Simulation summary

SmBr<sub>3</sub>(021) surface in No. 63, Br-terminated, with Sm beneath, from the bulk band edges
functional: r²SCAN+rVV10
remark: 4f levels left out
VBM depth below vacuum: 7.24 eV